First-principles data

Hf diffusion via vacancies in cubic ScAl (space group Pm-3m) (on Sc's site, paired with a vacancy of Sc) was studied in PBEsol on r2SCAN geometries (remark: the same calculation in r2SCAN missed its lab check; the whole cell distorts, so it may depend on the cell's size), where its activation energy of diffusion at a fixed vacancy concentration equals 1.78 eV.
Within RPBE on r2SCAN geometries, Co diffusion via vacancies in cubic Mo3Si (trimolybdenum silicide) (space group Pm-3n) (on Mo's site, paired with a vacancy of Mo) (remark: the same calculation in r2SCAN missed its lab check; an upper bound) is found to have an activation energy of diffusion at a fixed vacancy concentration of 1.72 eV.
Within PBEsol on r2SCAN geometries, Sb diffusion via vacancies in cubic RuSi (ruthenium monosilicide) (space group Pm-3m) (on Si's site, paired with a vacancy of Si) (remark: the same calculation in r2SCAN missed its lab check) is found to have an activation energy of diffusion at a fixed vacancy concentration of 2.25 eV.
Within RPBE on r2SCAN geometries, Cr diffusion via vacancies in trigonal Nb2N (diniobium nitride) (space group P-31m) (on Nb's site, paired with a vacancy of Nb) (remark: the same calculation in r2SCAN missed its lab check) is found to have an activation energy of diffusion at a fixed vacancy concentration of 2.39 eV.
Re diffusion via vacancies in cubic IrAl (space group Pm-3m) (on Al's site, paired with a vacancy of Al) was studied in optB86b-vdW on r2SCAN geometries (remark: the same calculation in r2SCAN missed its lab check; an upper bound), where its activation energy of diffusion at a fixed vacancy concentration equals 2.27 eV.
Rh diffusion via vacancies in cubic AuAl2 (purple plague) (space group Fm-3m) (on Al's site, paired with a vacancy of Al) was studied in RPBE on r2SCAN geometries (remark: the same calculation in r2SCAN missed its lab check), where its activation energy of diffusion at a fixed vacancy concentration equals 0.65 eV.
Nb diffusion via vacancies in orthorhombic TiSi (titanium monosilicide) (space group Pnma) (on Ti's site, paired with a vacancy of Ti, axes b < c < a) was studied in RPBE on r2SCAN geometries (remark: the same calculation in r2SCAN missed its lab check), where its activation energy of diffusion at a fixed vacancy concentration equals 3.56 eV.
Mo migration by the vacancy mechanism in RhAl (space group Pm-3m) (on Al's site, paired with a vacancy of Al) was studied in RPBE on r2SCAN geometries (remark: the same calculation in r2SCAN missed its lab check), where its activation energy of diffusion at a fixed vacancy concentration equals 2.75 eV.
Rh diffusion via vacancies in tetragonal Ru2Al3 (space group I4/mmm) (starting from Rh on Al's site and a vacancy of Al, whose lowest pair has Rh moved to Ru's site) was studied in optB86b-vdW on r2SCAN geometries (remark: the same calculation in r2SCAN missed its lab check; an upper bound), where its activation energy of diffusion at a fixed vacancy concentration equals 0.65 eV.
Within RPBE on r2SCAN geometries, Nb diffusion via vacancies in hexagonal TaB2 (tantalum diboride) (space group P6/mmm) (on Ta's site, paired with a vacancy of Ta) (remark: the same calculation in r2SCAN missed its lab check) is found to have an activation energy of diffusion at a fixed vacancy concentration of 5.93 eV.
Sc migration by the vacancy mechanism in NbC (space group Fm-3m) (on Nb's site, paired with a vacancy of Nb) was studied in r2SCAN (remark: this method missed its lab check), where its activation energy of diffusion at a fixed vacancy concentration equals 5.12 eV.